| Formula | Space group | System | Method | Remark | net spin magnetization summed over all As sites [electrons] | net spin magnetization summed over all Ga sites [electrons] |
|---|---|---|---|---|---|---|
| zinc-blende gallium arsenide | F4̄3m, cubic | vacant gallium site (VGa), spin-1/2 defect with charge -2 in a roughly C_3v configuration | r2SCAN on HSE06 geometries | sensitive to the k-mesh | 0.87 | 0.13 |